PBEsol run on WTiO4 (I-4m2, no. 119), (100) surface plane, 7.8 Å thick layer finished: work function = 3.90 eV
revPBE run on rocksalt PbSe, (110) surface plane, 6.5 Å thick layer finished: work function = 4.02 eV
LDA run on TaMoSe4, sheet finished: work function = 5.67 eV
PBEsol run on AuGa, (001)-oriented film, about 9 Å thick, with zinc in place of the outermost gallium finished: work function = 4.27 eV